Calculated properties

Q: What does optB88-vdW//rev-vdW-DF2 give for SiCl₂OCH(CH₃)₂* → SiClOCH(CH₃)₂* + Cl* on Si/Ti-terminated Ti₅Si₃(0001) (remark: the same calculation in rev-vdW-DF2 missed its lab check; the program warned about an electronic state; further bonds break past the saddle)?
A: The reaction barrier measured from the adsorbed reactant is 0.87 eV.

Task: estimate the r2SCAN result for AlCTi₂(112̄0) (space group P6₃/mmc) (MAX-phase structure, 12.2 Å slab, relaxed in the 1×1 cell, cut between atomic planes 1.53 Å apart, with Ti, Al and C outermost on both sides, for the Ti atom 1.51 Å below the outermost atom) (remark: may depend on the slab's thickness; r2SCAN probably overstates the clean faces' magnetism).
Answer: outward relaxation relative to the bulk-terminated position -0.01 Å, lateral atomic relaxation from the bulk-truncated position 0.01 Å, Bader charge 1.40 e, shortest Ti-C interatomic distance 2.063 Å and on-site magnetic moment m 0.00 Bohr magnetons

Task: estimate the HSE06 on r²SCAN geometries result for a Zn atom (bonded to 4 O; to 5 O without the defect; 2.35 Å from the defect) at an O vacancy (charge +2; the missing O was bonded to 3 Ga and 1 Zn; nearest metals Ga at 2.1 Å, Ga at 2.3 Å, Ga at 2.3 Å, Zn at 2.4 Å and Ga at 3.0 Å) in amorphous multicomponent oxide with In, Ga and Zn cations in a mole ratio of 1:3:2 (remark: such values missed their lab check; a learned potential made the glass).
Answer: electric quadrupole interaction constant C_Q(⁶⁷Zn) 19.4 MHz

Task: estimate the HSE06 result for F on O's site next to Mg on Ti's site in tetragonal SrTiO3 (space group I4/mcm) (charge 0, spin 1/2, on the O site with 4 Sr and 2 Ti at a mean 2.49 Å, about C1 symmetry, nucleus: O with 1 Ti at 2.02 Å, 1 Mg at 2.04 Å and 3 Sr at 2.72 to 2.83 Å, with the most spin) (remark: this charge is never the stable one; some of the distortion may be the host's own).
Answer: ¹⁷O principal hyperfine coupling constant (smallest in magnitude) 71.2 MHz, principal component of A(¹⁷O) with the second-largest magnitude 72.3 MHz, ¹⁷O principal hyperfine coupling constant (largest in magnitude) -259 MHz and core spin-polarisation contribution to A_iso(¹⁷O) 94.4 MHz